[HSE06 hybrid DFT] Ti-Al-Sn-Pb compound Ti₁₂Al₂SnPb (P3m1, trigonal): average volume per atom = 17.2 Å³/atom
[optPBE-vdW] Rh-Pt compound Rh₈Pt₃ (C2/m, monoclinic), Fe dopant on a Rh site (FeRh) (site 1 of 4), 1 in 24 (remark: doubtful: it includes the strain energy of another functional's geometry): energy of substitution = -0.42 eV
[v2-sregTM] Hf-Mn-Ir compound HfMnIr₂ (Fm-3m, cubic), (110) surface, 8.9 Å film: electronic density of states near the Fermi level (within about 0.2 eV) = 0.627 states/eV per atom, spin polarization P close to the Fermi level = 7.16 %, maximum spin magnetic moment on a single atom = 3.916 μ_B
[rVV10] Bi₃Sb₂ScTe₉ (P3m1, trigonal): calculated width of the largest electronic gap close to EF = 0.288 eV, calculated HOMO-LUMO gap = 0.288 eV
[HSE06 hybrid DFT] HfTi3Si2C6 (P3m1), neutral C vacancy (site 4 of 6), 48-atom cell, from the pure elements (remark: doubtful: it includes the strain energy of another functional's geometry): formation enthalpy = 2.17 eV
[HSE06 hybrid DFT] Ir-Bi compound IrBi₂ (C2/m, monoclinic), (110) surface, 7.8 Å film: work function = 4.47 eV
[r2SCAN meta-GGA] Sc3O (P63/mcm), neutral Sc interstitial, 24-atom cell, O-rich: formation enthalpy = 5.10 eV
[r2SCAN meta-GGA] H₂S₂SeTh₂, 2D form: calculated width of the largest electronic gap close to EF = 3.124 eV, calculated HOMO-LUMO gap = 3.124 eV
[r2SCAN meta-GGA] magnesium cadmium mercury telluride (MgCd₃Hg₃Te₇) (Cm, monoclinic), Se dopant on a Te site (SeTe) (site 2 of 7), 1 in 21: length of lattice vector a = 8.010 Å, b-axis lattice constant = 4.624 Å, c-axis lattice parameter = 26.47 Å, avg. dopant–NN distance (4 neighbors) = 2.711 Å, atomic volume change ΔΩ/Ω0 = -0.853 %
[TASK] AsBiBr₄Sb₂Sr₈ (Pm, monoclinic): calculated energy gap = 2.19 eV
[optB88-vdW] lanthanum palladium phosphide (LaPdP) (P6₃/mmc, hexagonal), Ag dopant on a Pd site (AgPd), 1 in 8 (remark: doubtful): electronic density of states near the Fermi level (within about 0.4 eV) = 0.510 states/eV per atom
[HISS] Y3PSe2, (10-10) film, about 14 Å thick ({211} on the underlying cubic axes), with La for the outermost Y: work function = 2.74 eV